First-principles data

We ran AM05 on Na₂KN₉ (C2/m) and found that its hole conductivity effective mass (directional harmonic mean) is 2.422 m₀ and its excess enthalpy over a mechanical mixture of R-3m KN₃ and R-3m NaN₃ is 4.867 meV/atom.
We ran PBEsol on ZrHf₂Ba₃O₉ (P-3m1) (remark: doubtful) and found that its hole conductivity effective mass (directional harmonic mean) is 1.232 m₀.
We ran r2SCAN on Hf3ZrO8 (P2/m) and found that its hole conductivity effective mass (directional harmonic mean) is 1.932 m₀.
When TiSi2C3 (P3m1) is calculated with TPSS (remark: doubtful), the hole conductivity effective mass (directional harmonic mean) is 0.760 m₀.
When Cu₂MgSiS₄ (I-42m) is calculated with mBEEF, the hole conductivity effective mass (directional harmonic mean) is 0.867 m₀.
When Bi₄As₂S₃ (P-3m1) is calculated with r²SCAN+D3(BJ), the hole conductivity effective mass (directional harmonic mean) is 0.262 m₀.
We ran LDA on MgSr₂P₂ (Cmc2₁) and found that its hole conductivity effective mass (directional harmonic mean) is 0.512 m₀.
We ran HSE06 on Zr₃P₂O₃ (Cmcm) (remark: doubtful) and found that its hole conductivity effective mass (directional harmonic mean) is 1.760 m₀.
We ran r²SCAN+D3(BJ) on TiP₂S₆ (R3) and found that its hole conductivity effective mass (directional harmonic mean) is 1.216 m₀.
We ran PBEsol on AlSc2In3N6 (P3m1) (remark: doubtful) and found that its hole conductivity effective mass (directional harmonic mean) is 0.558 m₀.
When SnMgN₂ (I-42d) is calculated with PBEsol, the hole conductivity effective mass (directional harmonic mean) is 0.350 m₀, the polycrystalline shear modulus in the Voigt-Reuss-Hill approximation is 58.93 GPa, the Young's modulus (Voigt–Reuss–Hill average) is 153.2 GPa, the C11 is 165.9 GPa and the C12 is 102.6 GPa.
We ran r²SCAN+D3(BJ) on ordered Zn₀.₂₅Cd₀.₇₅At₂ (P-3m1) and found that its hole conductivity effective mass (directional harmonic mean) is 0.542 m₀, its maximum zone-centre vibrational frequency of the computational cell is 127.8 cm-1 and its excess enthalpy over a mechanical mixture of P-3m1 CdAt₂ and P-3m1 ZnAt₂ is 5.158 meV/atom.
We ran LDA on RhYTe (F-43m) and found that its hole conductivity effective mass (directional harmonic mean) is 0.165 m₀, its polycrystalline shear modulus in the Voigt-Reuss-Hill approximation is 52.32 GPa, its Young's modulus (Voigt–Reuss–Hill average) is 136.8 GPa, its C11 is 193.7 GPa and its C12 is 80.23 GPa.
When Ag₂LiCsTe₂ (P-3m1) is calculated with MS-PBEl, the hole conductivity effective mass (directional harmonic mean) is 0.231 m₀.
When In₂SrI₄ (C2/m) is calculated with LDA, the hole conductivity effective mass (directional harmonic mean) is 1.075 m₀.
We ran optB88-vdW on GaAlY₄N₆ (C2/m) and found that its hole conductivity effective mass (directional harmonic mean) is 0.464 m₀.